{"formula": "cubic Ba₂MgMoO₆", "sg": "No. 225", "case": "gap: G0W0, wavelength: 589, thickness: 500", "xc": "r2SCAN with independent particles and G0W0's gap, at 589 nm", "refractive index at 589 nm (for photon energies below the direct gap)": 2.23, "optical birefringence at λ = 589 nm (provided ħω is below the direct bandgap)": 0.000}
{"formula": "monoclinic PdRuAs₂S₂", "sg": "No. 4", "xc": "DFT (r2SCAN)", "electronic part of the relative permittivity (εel)": 23.66}
{"formula": "LiZnVO4", "sg": "Cmcm", "xc": "DFT (r2SCAN)", "heat of formation [eV per atom]": -2.2}
{"formula": "cubic Y₂RuH₆", "sg": "No. 225", "xc": "r2SCAN with the coupling to phonons", "Sommerfeld constant γ from r2SCAN [mJ/(mol K²)]": 11.28}
{"formula": "hexagonal Mg₂Zr₃Bi₃", "sg": "No. 193", "xc": "DFT (PBE)", "V/N [Å³/atom]": 25}
{"formula": "hexagonal La₂Mg₃P₄", "sg": "No. 194", "case": "temperature: 300", "xc": "Boltzmann equation in PET-MAD, on a structure that the potential relaxed and DFT didn't", "direction-averaged lattice thermal conductivity at 300 K from the phonon BTE with a machine-learning interatomic potential [W/m-K]": 4.34, "phonon thermal conductivity in the direction of highest conductivity at 300 K from Boltzmann transport calculations with an ML potential [W/m-K]": 5.18, "lowest directional lattice thermal conductivity at 300 K from the Boltzmann transport equation with a machine-learning interatomic potential [W/m-K]": 2.67, "ratio of κL along the most conductive direction to that along the least conductive at 300 K (Boltzmann transport, ML interatomic potential)": 1.94, "average lattice thermal conductivity without isotope scattering at 300 K from the Boltzmann transport equation with a machine-learned interatomic potential [W/m-K]": 4.42, "MLIP-BTE average phonon linewidth normalized by frequency at 300 K [%]": 1.8}
{"formula": "rhombohedral NaBa₃S₃Br", "sg": "No. 160", "xc": "vdW-DF-cx", "net spin moment [μ_B/atom]": 0.0}
{"formula": "tetragonal LiGe", "sg": "No. 141", "xc": "r2SCAN, for the best-conducting or the mean polarisation", "remark": "above a zero of ε1 at 1.54 eV that is too damped to count", "energy of the first plasmon for the polarisation of highest conductivity or averaged over polarisations [eV]": 15.48}
{"formula": "cubic NbRh₃", "sg": "No. 221", "xc": "DFT (PBEsol)", "minimum eigenvalue of the electron-phonon resistivity tensor ρe-ph at 300 K [micro-ohm cm]": 8.11, "maximum-to-minimum directional resistivity ratio": 1.00, "ρph(77 K) from Ziman's resistivity formula [micro-ohm cm]": 0.98, "relative temperature coefficient of the electron-phonon resistivity, d(ln ρ)/dT, at 300 K [% per K]": 0.37, "electron momentum relaxation time at 300 K (Drude model) [fs]": 18.3, "Drude plasma frequency ωp from PBEsol [eV]": 5.74}
{"formula": "cubic BaIn₃", "sg": "No. 221", "case": "wavelength: 633, thickness: 10", "xc": "PBE, from the optical spectrum", "free-carrier plasma frequency ωp [eV]": 5.55}
{"formula": "rhombohedral mercury titanate (HgTiO₃)", "sg": "No. 161", "xc": "r2SCAN with independent particles and HSE06's gap, at long wavelengths", "independent-particle birefringence Δn in the long-wavelength limit": 0.162, "long-wavelength refractive index (IPA)": 2.50}
{"formula": "rhombohedral Ba₃Pt₂Bi₂I", "sg": "No. 166", "xc": "r2SCAN+rVV10", "V/N [Å³/atom]": 34}